DFT results

Within r²SCAN, CuAlSiSe4 (space group I-4) is found to have a vibrational Helmholtz energy A<sub>vib</sub> at 50 K of 37 meV per atom, a vibrational Helmholtz energy A<sub>vib</sub> at 100 K of 32 meV per atom, a vibrational Helmholtz energy A<sub>vib</sub> at 200 K of 14 meV per atom, a vibrational Helmholtz energy A<sub>vib</sub> at 298 K of -15 meV per atom, a vibrational Helmholtz energy A<sub>vib</sub> at 600 K of -145 meV per atom and a vibrational Helmholtz energy A<sub>vib</sub> at 1000 K of -376 meV per atom.